Simulation summary

PBEsol predicts that Sr2TiO4:Sn (Ruddlesden-Popper structure, 1 Sn in place of Ti per 4 f.u.) (stress-free P4/m structure, axes of the undistorted Ruddlesden-Popper cell, a ≤ b) (remark: the same calculation in PBEsol on the r2SCAN+rVV10 structure missed its lab check) has a clamped-ion permittivity ε∞,a of 4.74, a high-frequency relative permittivity ε∞ in the b direction of 4.74 and an optical-frequency dielectric constant for E ∥ c of 4.62.